Compound & Symmetry & System & Theory & Remark & Dislocation binding energy of the defect with charge 0, positive if attractive [eV] \\
\hline
Si & Fd$\bar{3}$m & substitutional Ti on the Si site at the interstitial-type Frank partial dislocation, Burgers vector 1/3⟨111⟩, line along ⟨110⟩, fault plane (111), core structure: 5/7 ring, with every atom fourfold, one defect per 15.4 Å of line & dielectric-dependent r2SCAN hybrid on r2SCAN geometries & the same calculation in r2SCAN missed its lab check & 1.83 \\